Computed values

Q: What does ωB97X-D3(BJ) give for gaseous Al(O)H⁻ (doublet, anion of: hydridooxoaluminium)?
A: The Hirshfeld charge q(Al) is -0.04 e, the Hirshfeld charge q(O) is -0.73 e, the Hirshfeld charge q(H) is -0.23 e, the Hirshfeld spin population on the Al atom is 0.74, the Hirshfeld spin population on the O atom is 0.13 and the Hirshfeld spin population on the H atom is 0.13.

Q: What does ωB97X-D3(BJ) give for gaseous AlCl(OSiH3) (name: chloro(siloxo)aluminium)?
A: The Hirshfeld charge q(Al) is 0.49 e, the Hirshfeld charge q(Cl) is -0.22 e, the Hirshfeld charge on the siloxo ligand is -0.27 e, the Hirshfeld spin population on the Al atom is 0.82, the Hirshfeld spin population on the Cl atom is 0.11 and the Hirshfeld spin population on the siloxo ligand is 0.07.

Task: estimate the ωB97X-D3(BJ) result for gaseous AlH(OH)2⁻ (doublet, anion of: hydridodihydroxoaluminium) (remark: the ion is at best metastable).
Answer: Hirshfeld charge q(Al) -0.01 e, Hirshfeld charge on the terminal H atom bonded to the central Al -0.23 e, lowest Hirshfeld group charge among the hydroxyl ligands -0.39 e, most positive Hirshfeld fragment charge of a hydroxo (OH) ligand -0.37 e, Hirshfeld spin population on the Al atom 0.79 and Hirshfeld spin population on the terminal H atom bonded to the central Al 0.06

Q: What does ωB97X-D3(BJ) give for gaseous AlS (name: aluminium monosulfide)?
A: The Hirshfeld charge q(Al) is 0.40 e, the Hirshfeld charge q(S) is -0.40 e, the Hirshfeld spin population on the Al atom is 0.69 and the Hirshfeld spin population on the S atom is 0.31.

Q: What does ωB97X-D3(BJ) give for gaseous AlBr3(OMe2)⁺ (doublet, cation of: tribromo(dimethyl ether)aluminium)?
A: The Hirshfeld charge q(Al) is 0.44 e, the least positive bromine partial atomic charge (Hirshfeld) is -0.08 e, the maximum Hirshfeld atomic charge q_max(Br) is 0.10 e, the Hirshfeld charge on the dimethyl ether ligand is 0.44 e, the Hirshfeld spin population on the Al atom is 0.01 and the lowest Hirshfeld spin population among the bromine atoms is 0.00.

Q: What does ωB97X-D3(BJ) give for gaseous Al(vinyl)⁻ (doublet, anion of: vinylaluminium) (remark: more diffuse functions might bind the anion more; the ion is at best metastable)?
A: The Hirshfeld charge q(Al) is -0.47 e, the net charge on the vinyl ligand from Hirshfeld population analysis is -0.53 e, the Hirshfeld spin population on the Al atom is 0.77 and the Hirshfeld-integrated spin density ρ_s on the ethenyl group is 0.23.

Task: estimate the ωB97X-D3(BJ) result for gaseous Al(OH)2 (name: dihydroxoaluminium).
Answer: Hirshfeld charge q(Al) 0.48 e, sum of the O and H Hirshfeld charges in each hydroxo ligand -0.24 e, Hirshfeld spin population on the Al atom 0.82 and ρ_spin per OH ligand (Hirshfeld) 0.09

Q: What does ωB97X-D3(BJ) give for gaseous AlMe2(iPr)⁺ (doublet, cation of: isopropyldimethylaluminium)?
A: The Hirshfeld charge q(Al) is 0.69 e, the Hirshfeld charge on each CH3 ligand is -0.06 e, the q_Hirshfeld(iPr) is 0.44 e, the Hirshfeld spin population on the Al atom is 0.13, the Hirshfeld spin population on each methyl ligand is 0.04 and the Hirshfeld spin population on the isopropyl ligand is 0.79.